Computed values

With WC, we obtain for Ga2AlAsSb2 (space group No. 119) (-3% [110] uniaxial strain) an average DOS within approximately ±0.2 eV of the Fermi level of 0.363 states/eV per atom.

Calculations on Cs5AgBr4 (space group I4/mmm) with DFT-PBEsol yield a c13 of 3.27 GPa, a c33 of 26.58 GPa, a c44 of 2.73 GPa, a Voigt-Reuss-Hill Poisson ratio ν_VRH of 0.301, an isotropic aggregate VP of 2.157 km/s and a transverse sound velocity vt of the polycrystalline aggregate of 1.150 km/s.

With DFT (LDA), we obtain for SnSi5C6 (space group No. 156) a hole conductivity effective mass (directional harmonic mean) of 0.623 m₀.

Calculations on SiPtO4 (space group No. 10) with DFT-HSE06 yield a calculated min. direct gap of 1.901 eV.